| Crystal | Method | Remark | Allen-Feldman thermal conductivity at 300 K [W/(m K)] | Thermal diffusivity at 300 K [mm²/s] |
|---|---|---|---|---|
| amorphous Si49Y30Al21 oxynitride with 32% N | r²SCAN+rVV10 | a learned potential made the glass; this method failed its lab check; its conductivities tend to be low | 0.862 | 0.404 |
| a-GeAsTe (atomic ratio Ge:As:Te = 40:21:39) | r²SCAN+rVV10 | a learned potential made the glass; this method failed its lab check; its conductivities tend to be low | 0.166 | 0.122 |
| a-SbTeSe (atomic ratio Sb:Te:Se = 18:52:30) | r²SCAN+rVV10 | a learned potential made the glass; this method failed its lab check; its conductivities tend to be low | 0.153 | 0.129 |
| a-Zn₂₄.₂In₁₃.₉Al₆.₇O₅₅.₂ | r²SCAN+rVV10 | a learned potential made the glass; this method failed its lab check; its conductivities tend to be low | 0.739 | 0.287 |
| a-Y₁₄.₇Zr₁₃.₆Hf₇.₅O₆₄.₂ | r²SCAN+rVV10 | a learned potential made the glass; this method failed its lab check; its conductivities tend to be low | 0.915 | 0.374 |
| a-Al₂₆.₅Hf₆.₃Zr₆.₃Y₂.₉O₃₄.₇N₂₃.₂ | r²SCAN+rVV10 | a learned potential made the glass; this method failed its lab check; its conductivities tend to be low | 0.965 | 0.409 |
| amorphous Al74Hf16Lu10 oxide | r²SCAN+rVV10 | a learned potential made the glass; this method failed its lab check; its conductivities tend to be low | 1.03 | 0.420 |
| amorphous Hf82Sc18 oxynitride with 24% N | r²SCAN+rVV10 | a learned potential made the glass; this method failed its lab check; its conductivities tend to be low | 0.820 | 0.328 |
| a-Zn₁₁.₃Ga₁₀.₉In₉.₃Sn₈.₉O₅₉.₅ | r²SCAN+rVV10 | a learned potential made the glass; this method failed its lab check; its conductivities tend to be low | 0.793 | 0.311 |
| a-Bi₂₀.₃Nb₁₄.₁O₆₅.₆ | r²SCAN+rVV10 | a learned potential made the glass; this method failed its lab check; its conductivities tend to be low | 0.576 | 0.274 |
| a-Si:H (93 at.% Si and 7 at.% H, mass density 2.303 g cm⁻³) | r²SCAN+rVV10 | a learned potential made the glass; this method failed its lab check; its conductivities tend to be low | 0.721 | 0.422 |
| a-SbSeS (atomic ratio Sb:Se:S = 40:55:5) | r²SCAN+rVV10 | a learned potential made the glass; this method failed its lab check; its conductivities tend to be low | 0.187 | 0.142 |
| amorphous Ga41In31Ge15Sn13 oxide | r²SCAN+rVV10 | a learned potential made the glass; this method failed its lab check; its conductivities tend to be low | 0.795 | 0.316 |
| a-GeSbS (atomic ratio Ge:Sb:S = 8:24:68) | r²SCAN+rVV10 | a learned potential made the glass; this method failed its lab check; its conductivities tend to be low | 0.180 | 0.131 |
| a-Hf₂₆.₉Zr₇.₂O₆₁.₃N₄.₆ | r²SCAN+rVV10 | a learned potential made the glass; this method failed its lab check; its conductivities tend to be low | 0.868 | 0.343 |
| a-Hf₂₁.₄Zr₁₄.₈O₄₆.₆N₁₇.₂ | r²SCAN+rVV10 | a learned potential made the glass; this method failed its lab check; its conductivities tend to be low | 0.862 | 0.348 |
| a-Al₁₈Si₁₁.₂Sr₁₀.₈O₆₀.₁ | r²SCAN+rVV10 | a learned potential made the glass; this method failed its lab check; its conductivities tend to be low | 0.807 | 0.403 |
| a-GeSbSe (atomic ratio Ge:Sb:Se = 5:48:47) | r²SCAN+rVV10 | a learned potential made the glass; this method failed its lab check; its conductivities tend to be low | 0.166 | 0.127 |
| a-Al₂₆Zr₆Ti₃.₈Hf₁.₉O₆₂.₃ | r²SCAN+rVV10 | a learned potential made the glass; this method failed its lab check; its conductivities tend to be low | 1.22 | 0.481 |
| a-Si₂₃.₁Ba₁₅.₄O₆₁.₅ | r²SCAN+rVV10 | a learned potential made the glass; this method failed its lab check; its conductivities tend to be low | 0.513 | 0.289 |
| a-Si₃₁.₆Al₁₀.₅O₁₅.₆N₄₂.₂ | r²SCAN+rVV10 | a learned potential made the glass; this method failed its lab check; its conductivities tend to be low | 1.34 | 0.639 |
| a-AsTe | r²SCAN+rVV10 | a learned potential made the glass; this method failed its lab check; its conductivities tend to be low | 0.135 | 0.106 |
| amorphous Ta53Si21Al13Ti13 oxide | r²SCAN+rVV10 | a learned potential made the glass; this method failed its lab check; its conductivities tend to be low | 0.686 | 0.322 |
| amorphous Hf85Si15 oxynitride with 22% N | r²SCAN+rVV10 | a learned potential made the glass; this method failed its lab check; its conductivities tend to be low | 0.763 | 0.317 |
| amorphous As16Sn13Se71 | r²SCAN+rVV10 | a learned potential made the glass; this method failed its lab check; its conductivities tend to be low | 0.146 | 0.111 |
| a-Al₃₅.₁Sc₈.₈O₃₆.₄N₁₉.₆ | r²SCAN+rVV10 | a learned potential made the glass; this method failed its lab check; its conductivities tend to be low | 1.43 | 0.593 |
| a-Zn₂₆.₂In₁₉O₅₄.₈ | r²SCAN+rVV10 | a learned potential made the glass; this method failed its lab check; its conductivities tend to be low | 0.806 | 0.305 |
| a-Si₂₂.₉Zr₆.₂Al₅.₁O₆₅.₈ | r²SCAN+rVV10 | a learned potential made the glass; this method failed its lab check; its conductivities tend to be low | 0.801 | 0.441 |
| a-GeTeSe (atomic ratio Ge:Te:Se = 15:45:40) | r²SCAN+rVV10 | a learned potential made the glass; this method failed its lab check; its conductivities tend to be low | 0.127 | 0.106 |
| amorphous Hf95Al5 oxynitride with 50% N | r²SCAN+rVV10 | a learned potential made the glass; this method failed its lab check; its conductivities tend to be low | 0.804 | 0.332 |
| a-SiCOH (atomic ratio Si:C:O:H = 19:53:9:19, mass density 2.348 g cm⁻³) | r²SCAN+rVV10 | a learned potential made the glass; this method failed its lab check; its conductivities tend to be low | 1.00 | 0.525 |
| a-Zr₂₂.₁La₁₃.₅O₆₄.₄ | r²SCAN+rVV10 | a learned potential made the glass; this method failed its lab check; its conductivities tend to be low | 0.837 | 0.365 |